crystal & symmetry & system & theory & result \\
\hline
minium (Pb3O4) & - & - & r2SCAN & hole mass in the heaviest direction 1.77 mₑ; holes' distance to the next band at their edge 0.00 eV; electrons' least distance to the next band, among the states near their edge 0.97 eV; holes' least distance to the next band, among the states near their edge 0.00 eV; distance from the electrons' edge to the other spin's 0.00 eV; distance from the holes' edge to the other spin's 0.00 eV \\
rhombohedral RhTe6Cl3 & #167 & - & r²SCAN+rVV10 & density 5.58 g/cm³; energy above competing phases -20 meV/atom; cohesive energy 2.97 eV/atom \\
monoclinic SbAs3S6 & #7 & gap: HSE06, wavelength: 589, thickness: 500 & r²SCAN+rVV10 with independent particles and HSE06's gap & spread of the onset of absorption between polarisations 0.12 eV; absorption coefficient at 589 nm 0.00 per μm; limiting solar efficiency of a film 500 nm thick 8.6 %; electronic permittivity by independent particles 6.88 \\
trigonal SbTe2 & #164 & wavelength: 250, thickness: 10 & PBEsol & least plasma energy over polarisations 7.31 eV; ratio of the second-greatest to the greatest of the three principal plasma energies 0.85; reflectance at 250 nm 44 %; plasmonic quality −ε1/ε2 at 250 nm 0.91; lightness L* 94; redness a* 0.00 \\